First-principles data

[optB88-vdW//rev-vdW-DF2] atomic I adsorbed on Si-terminated NiSi2(111) precovered with 5.2 CH2CHCH2 per nm², 1.15 nm² cell (remark: the same calculation in rev-vdW-DF2 missed its lab check on clean surfaces; the surface itself rearranges; the layer has a lower arrangement that the search missed; the search may have missed a lower arrangement of the layer): adsorption energy E_ads (negative = bound) = -2.10 eV, weakening of adsorption relative to the clean surface (positive if weaker) = 0.43 eV
[DD-PBE0 on HSE06 geometries] hexagonal lanthanum sesquioxide, Zn_La, charge -2, spin 1/2, about Cs symmetry, nucleus: La with 7 O at 2.38 to 2.74 Å, 5.51 Å from the atom with the most spin, mean of 2 alike (remark: this charge is never the stable one; the isotropic part lacks core polarization): ¹³⁹La Fermi contact hyperfine coupling = 24.9 MHz, ¹³⁹La dipolar hyperfine term A_dip (A∥ = A_iso + 2A_dip) = 1.14 MHz
[hybrid DFT (HSE06)] C vacancy with added 2 H near the interface of SiO2 on the polar faces of 4H-SiC, interface 1 (SiO2 on the silicon face, (0001), of 4H-SiC), 3.8 Å into the 4H-SiC (remark: one site in one model; not checked against measurements): total energy gain from adding 2 free H atoms, charge state +2 throughout = 4.86 eV, total energy gain from adding 2 free H atoms, charge state +1 throughout = 4.87 eV, total energy gain from adding 2 free H atoms, charge state 0 throughout = 4.92 eV, total energy gain from adding 2 free H atoms, charge state -1 throughout = 4.57 eV, total energy gain from adding 2 free H atoms, charge state -2 throughout = 4.29 eV, binding energy (positive if bound) relative to 2 free H atoms (Fermi level at the VBM of 4H-SiC) = 4.86 eV
[HISS] interstitial O near the interface of SiO2 with GaN of either polarity, 0.2 Å into the GaN from interface 1, the Ga face, (0001), of GaN against SiO2, bonded to 2 Ga + 1 N at charge +2, bonded to 3 Ga at charge -2 (remark: one site in one model; the same calculation in HSE06 missed its lab check): Fermi level position above the GaN VBM where the stable charge state changes between +1 and 0 = 0.98 eV, Fermi level position above the GaN VBM where the stable charge state changes between 0 and -2 = 2.78 eV
[DFT (r2SCAN)] columbium (Nb) in No. 229, Be_i (remark: not checked against measurements): solution energy of Be relative to bulk Be = 2.02 eV
[HSE06 ΔSCF on r²SCAN+rVV10 geometries] adsorbate-free Y2O3(111) in the bixbyite structure, surface Y atom (bonded to 5 O, and to Cl of the adsorbate; 0.9 Å below the adsorbate-free surface's top heavy atom; one of 3 alike) beside reacted HCl (split into Cl (on Y) and H (on O)), coverage = 0.52/nm2 (remark: its lab check passed, but had no case like this; its calibration, in a metal, may not carry over; other products may be lower; less sure for a transition metal in a compound): Y 3d5/2 binding energy (referenced to the vacuum level of the adsorbate-free surface, calibrated to one measured line) = 161.19 eV
[r²SCAN with a full core hole] amorphous oxide with a metal composition of In:Ga:Zn = 2:1:3, O atom (neighbours Zn at 1.94 Å (which has 4 O), Zn at 1.94 Å (5 O), Zn at 2.10 Å (4 O), In at 2.19 Å (6 O)), defect-free, melt-quenched sample 6, broadened by 1 eV, energy scale aligned to the experimental peak of ZnO (remark: such values missed their lab check; a learned potential made the glass): O K-edge absorption onset at a cross section of 0.25 Mb = 531.81 eV, center of gravity of the O K-edge absorption from 528 to 548 eV = 538.80 eV, O K-edge XAS peak position (1st of 2 peaks) = 533.7 eV, absorption peak position E_peak at the O K edge (peak 2 of 2) = 536.9 eV
[HSE06 (partly with r²SCAN force constants) + T-matrix and Boltzmann transport] monoclinic gallium sesquioxide, Ni_Ga, Ga(oct) site, q = +1, N_def = 1×10²⁶ m⁻³, no scattering by free electrons or holes, cell edges a > c > b (remark: the same calculation in r2SCAN missed its lab check on dopants that give free carriers; the defect's scattering is probably a little low; the change in the bonds probably reaches beyond the atoms calculated): lattice contribution to the thermal conductivity parallel to a at 300 K = 11.7 W m⁻¹ K⁻¹, phonon thermal conductivity in the b direction at 300 K = 18.6 W m⁻¹ K⁻¹, phonon thermal conductivity normal to the (001) plane at 300 K = 15.7 W m⁻¹ K⁻¹
[HSE06-D3(BJ)//r²SCAN+rVV10] dimerized Si0.5Ge0.5(100)-(2×1) with all dimer atoms singly capped by chlorine, etch step (*Ge)2(*GeCl)SiCl + H(g) → (*Ge)2SiHCl + *GeCl• (H• breaking the Si-Ge dimer bond, from the Si side), site Si initially bonded to Cl (2.04 Å), Ge (2.38 Å), Ge (2.39 Å) and Ge (2.46 Å), breaking the 2.46 Å bond, 1.22 nm² cell (remark: not checked against measurements; one random arrangement of the alloy): energy of the product state with respect to the non-interacting reactants = -1.41 eV
[RPBE on r²SCAN geometries] titanium monosilicide (TiSi) in No. 62, W_Si, rich limits from the elemental reference phases or the onset of spontaneous vacancy formation, neglecting secondary compound phases (remark: not checked against measurements): dissolution energy of W from bulk W (Ti-rich) = 1.62 eV, dissolution energy of W from bulk W (Si-rich) = 3.10 eV
[DD-PBE0 on HSE06 geometries] boron nitride (BN) in No. 216, Fe_B, charge -1, spin 2, about D2d symmetry, nucleus: N with 4 B at 1.54 to 1.57 Å, 3.99 Å from the atom with the most spin, mean of 8 alike: isotropic ¹⁴N hfcc = 0.86 MHz, dipolar hyperfine coupling T of ¹⁴N (A∥ = A_iso + 2T) = 0.16 MHz, ¹⁴N quadrupole coupling constant e²qQ/h = -0.52 MHz, Voronoi atomic spin population ρ = 0.006 electrons
[rev-vdW-DF2] outward F diffusion step at the CoSi2(110) surface terminated by Co and Si, initial state: most stable site 2.15–4.3 Å deep, final state: most stable subsurface site down to 2.15 Å, moving atom: the most weakly adsorbed of 8 F per cell (9.9 nm⁻²), others remain adsorbed (remark: not checked against measurements; the shallow and deep sites lie at nearly one depth; the layer reconstructs the surface, and other reconstructions may be lower; a host atom moved far off its site): energy barrier for the entire pathway, neglecting zero-point vibrational energy = 0.73 eV, change in the energy barrier on including zero-point energy = -0.01 eV, rate prefactor ν at 300 °C = 4.6e+12 s⁻¹
[HSE06 on r²SCAN geometries] heavily doped CdTe (F-43m) with 6.25% substitution of Te by Br ([Br] = 9.0×10²⁰ cm⁻³), regular array of uncharged dopant atoms, r2SCAN+rVV10-optimized cell of the undoped host, spin-orbit effects omitted (remark: this method missed its lab check): computed bandgap shift upon doping, measured between the host-like band edges = -0.126 eV
[TASK] platinum cobalt oxide (CoPtO2) in No. 166 (remark: not checked against measurements): ballistic-limit conductance per cross-sectional area, current crossing the (0001) plane = 0.00733 ×10¹⁵ S/m², ballistic-limit conductance per cross-sectional area, current crossing the (10-10) plane = 0.406 ×10¹⁵ S/m², ballistic-limit conductance per cross-sectional area, current crossing the (11-20) plane = 0.443 ×10¹⁵ S/m², ballistic-limit conductance per cross-sectional area, current crossing the (10-11) plane = 0.403 ×10¹⁵ S/m², ballistic conductance per area, mean over all planes = 0.335 ×10¹⁵ S/m²
[hybrid DFT (HSE06)] zircon-type hafnium(IV) silicate, (Al_Si + Y_Hf) complex, charge -1, spin 1/2, about Cs symmetry, nucleus: Al with 4 O at 1.70 to 1.79 Å, part of the defect, 1.79 Å from the atom with the most spin: Voronoi atomic spin population ρ = -0.005 electrons, s-orbital spin population in the atom's PAW sphere = -0.003 electrons, atomic p spin population ρ_p (PAW sphere) = -0.006 electrons
[r²SCAN on HSE06 geometries] monoclinic HfO2 in P21/c, Sn on Hf's site next to Ti on Hf's site, charge +1, spin 1/2, about C1 symmetry, nucleus: Ti with 7 O at 1.89 to 2.24 Å, part of the defect, 2.06 Å from the atom with the most spin (remark: not checked against measurements): e²qQ/h of ⁴⁷Ti = 10.6 MHz
[ωB97M-V/SMD//B3LYP-D4] intermediate in the aqueous cleavage of the Si-Ge bond of SiH(GeH3)(OH)-GeH3 (a cluster model of SiGe) by HF with H3O⁺, 3 further explicit waters, etchant at 1 mol/L, its parts already together, associative path; at this point: adduct: Si–Ge(leaving group) Wiberg bond index = 0.97, IAO partial charge of the central Si = 0.76 e, leaving Ge atom charge (IAO) = 0.21 e, Wiberg bond order of the new Si–F bond = 0.50
[PBE0-D3(BJ)//ωB97X-D3(BJ)] gas-phase silylation Ir(acac)3 + SiH4 → Ir(SiH3)(acac)2 + Hacac, Hacac: acetylacetone (enol), acac: acetylacetonate (remark: not checked against measurements; part of the path wasn't followed, so the barrier may be higher): enthalpic barrier at 298 K from infinitely separated reactants along the singlet reaction path = 68.0 kJ/mol
[r²SCAN+rVV10] chlorinated rutile TiO2(110), with 2.6 terminal Cl and 2.6 bridging Cl per nm², S atom (bonded to H and C, and to Ti of the surface; donating an H bond to O) of intact adsorbed EtSH, coverage = 0.87/nm2: S–H bond length = 1.35 Å, S–C bond length = 1.82 Å, distance from adsorbate S to the bonded surface Ti atom = 2.66 Å, H···A contact length of the donated hydrogen bond (A = O) = 2.29 Å, height above the topmost non-hydrogen atom of the adsorbate-free surface = 0.1 Å
[RPBE//r²SCAN+rVV10] H-terminated Ge(001)-(2×1) except at the reaction site, reaction SiH3CH3(g) → SiH3* + CH3* (dissociative adsorption; SiH3 goes to the Sn atom and CH3 to the Ge atom) at neighbouring atoms of two dimers in one row (bare Ge and bare Sn), 2.56 nm² surface cell (remark: r2SCAN+rVV10 missed its lab check on barriers): forward reaction barrier from the adsorbed state = 1.47 eV, transition-state energy relative to the separated reactants = 1.63 eV, reverse barrier = 2.31 eV, maximum uphill energy along the reaction pathway, from any state to any later one = 1.63 eV
[rev-vdW-DF2] Bi6 cluster adsorbed on clean GaAs(110), unreacted with the surface (remark: the same calculation in r2SCAN+rVV10 missed its lab check): energy of the heaped or upright form relative to the flat-lying form = -0.29 eV
[DFT-PBEsol] S adatom on Al(100) (remark: not checked against measurements): adsorption energy referenced to the isolated gas-phase atom (negative if bound) = -5.174 eV
[ωB97X-D3(BJ)] the gas-phase protolysis HfF4 + CH3CH(CH3)OH → Hf(CH3CH(CH3)O)F3 + HF: ΔS_r(T = 298 K, P = 1 bar) = -6.0 J/(mol K), ZPE contribution to the enthalpy of reaction = -7.1 kJ/mol
[DFT (r2SCAN)] amorphous oxide with a metal composition of In:Ga:Zn = 1:1:4, O atom (bonded to 1 In, 1 Ga and 1 Zn; to 1 In, 1 Ga and 2 Zn without the defect; 2.10 Å from the defect) at an O vacancy with one H 3.8 Å away (charge -1; as H on metal; the missing O was bonded to 1 In, 1 Ga and 2 Zn; the metals nearest to the vacant site are Zn at 1.6 Å, In at 1.6 Å, Zn at 2.1 Å, Zn at 2.4 Å and Ga at 2.9 Å) (remark: such values missed their lab check; a learned potential made the glass; it may ionize in a larger cell; metals trap two of the electrons, and in HSE06 such forms are almost never as stable as charge +1): ¹⁷O quadrupolar coupling constant C_Q = 3.41 MHz, EFG asymmetry parameter η = 0.72
[DD-PBE0 on HSE06 geometries] α-Al2O3 in R-3c, Zn on Al's site next to interstitial H, charge -1, spin 1/2, about C3 symmetry, nucleus: Zn with 1 H at 1.77 Å and 6 O at 1.99 to 2.15 Å, part of the defect, 1.77 Å from the atom with the most spin (remark: this charge is never the stable one; the isotropic part lacks core polarization): a_iso(⁶⁷Zn) = -11.3 MHz, axial hyperfine parameter b(⁶⁷Zn) (where A∥ = a + 2b) = 6.38 MHz
[ωB97M-V/SMD//B3LYP-D4] scission by HF(aq) with H3PO4(aq) of the Si–N bond in the Si(NH2)F2-NHSiH3 cluster model of SiN_x, 3 more waters included explicitly, 1 mol dm⁻³ etchant with its components already associated, proceeds associatively (remark: this method missed its lab check): free energy of the pre-reaction complex with respect to the isolated reactants at 25 °C = 35.6 kJ/mol, ΔG(INT1, adduct) at 25 °C relative to separated reactants = -35.9 kJ/mol, G(TS2) − G(separated reactants) at 25 °C (TS2: Si–F formation + 2 H transfers) = 2.7 kJ/mol, relative Gibbs energy of the adduct INT2 (25 °C, separated reactants as zero) = -33.8 kJ/mol, G_rel of the 3rd TS (2 H transfers, T = 25 °C, separated reactants as reference) = -28.1 kJ/mol, Gibbs energy of the third reaction intermediate (adduct) minus the summed Gibbs energies of the individual reactants at 25 °C = -103.7 kJ/mol
[r²SCAN ΔSCF on r²SCAN+rVV10 geometries] hydroxylated monoclinic ZrO2(-111), with 2.3 terminal OH, 2.3 bridging OH and 2.3 H2O per nm², surface Zr atom (bonded to 6 O and H; 2.0 Å below the adsorbate-free surface's top heavy atom) beside the adsorbed product of the step O-H* + SiH3(NiPr2) → O-SiH3* + HNiPr2, coverage 0.75 per nm² (remark: its lab check passed, but had no case like this; the product may have lower forms; less sure for a transition metal in a compound): XPS chemical shift of Zr 3d5/2 from the substrate component = 0.22 eV, initial-state contribution to the substrate-referenced zirconium 3d5/2 binding-energy shift = 0.15 eV, ΔBE_final(Zr 3d5/2) vs. substrate peak = 0.07 eV
[PBEsol on r²SCAN+rVV10 geometries] perovskite SrHfO3 with 1 Zn for Hf and 2 Nb for Hf in 8 formula units, lowest arrangement found, stress-free, space group P-1, pseudocubic axes a ≤ b ≤ c (remark: not checked against measurements): avg. Nb Born effective charge (BEC, aa component) = 7.07 e, mean Born charge of niobium in the b direction = 6.75 e, ⟨Z*_cc⟩ of Nb = 6.75 e, avg. Hf Born effective charge (BEC, aa component) = 5.90 e, mean Born charge of hafnium in the b direction = 5.85 e, ⟨Z*_cc⟩ of Hf = 5.84 e
[BEEF-vdW on rev-vdW-DF2 geometries] bare tetragonal SrTiO3(001), SrO-ended, ordered monolayer of the alcohol C4H10O (R-OH → RO* + H*, R = butyl, H* on a surface anion), molecular coverage 3.3 nm⁻², 1 per periodic cell (remark: this kind of calculation missed its lab check; such changes were mostly too negative): coating-induced vacuum level shift without band bending = 1.24 eV
[r²SCAN+rVV10] β-Si3N4(0001) with 6.0 Si-H and 6.0 NH per nm², etch step (*N)2(*NH)SiH + HF(g) + H2O(g) → (*N)(*NH)SiHF + *NH + H2O(g) (HF breaking the Si-N back bond (to *N), with H2O as the proton's relay), 1.50 nm² cell: Δμ per cell along the outward normal (final minus initial surface, any gaseous product removed) = -0.03 e Å
[PBEsol (partly with r²SCAN force constants) + T-matrix] IGZO (ZnInGaO4) in No. 160, Er_Ga, ordered cell, neutral defect (remark: not checked against measurements; the real, disordered material conducts heat much less well): lowest phonon scattering resonance frequency (sharp or broad) from phase-shift analysis = 2.4 THz
[harmonic transition-state theory on rev-vdW-DF2] reaction Mo((CH3)3CN)2(N(CH3)2)2* → Mo((CH3)3CN)2(N(CH3)2)* + N(CH3)2* on Mo(110) precovered with 14.3 Al per nm², surface cell area 1.75 nm² (remark: this method missed its lab check on clean surfaces' barriers; may be too fast, as any rise to the separated fragments isn't counted): 200 °C forward rate constant, log10(k/s⁻¹) = 10.7, 300 °C forward rate constant, log10(k/s⁻¹) = 11.1, 400 °C forward rate constant, log10(k/s⁻¹) = 11.3, common logarithm of the reaction probability per molecule striking the surface from the gas at 300 °C = 0.0